DFT results

Task: estimate the optB88-vdW//r2SCAN+rVV10 result for the reaction O-H* + Si(OH)(OtBu)3 → O-Si(OH)(OtBu)2* + tBuOH (Si(OH)(OtBu)3 = tris(tert-butoxy)(hydroxy)silane) on methylated amorphous SiO2 as a model for SiOCH, with 2.8 Si–CH3 nm⁻² and 1.4 OH nm⁻² (1.45 nm² cell) (remark: not checked against measurements; one patch of a glass that a learned potential made; the slab may have a lower form).
Answer: reaction energy (from the separated reactants to the adsorbed products) -1.44 eV, reaction energy (from the separated reactants to the separated products) -0.69 eV, reaction energy (from the separated reactants to the separated products, with the surface annealed) -0.88 eV and desorption energy of the gaseous product 0.75 eV

Q: What does DD-RSH-CAM give for the titanium interstitial in tungstenite (WS2) [P63/mmc] (remark: a lower state may be missing; a further charge may be stable; this method missed its lab check)?
A: The highest stable charge is 2 e and the lowest stable charge is 0.00 e.